DFT results

α-cristobalite SiO2(101) with 4.9 single silanols per nm², band of the Si-O stretch of OH bonded to Si (mixed with the bend of OH bonded to Si; motion of the slab's own bonds; 9 modes per cell) at the reacting site before the step O-H* + Si(nPr)(OMe)3 → O-Si(nPr)(OMe)2* + MeOH, 1.6 nm² cell by rev-vdW-DF2 (remark: such values missed their lab check in r2SCAN+rVV10) → intensity-weighted band center in the harmonic approximation 899 1/cm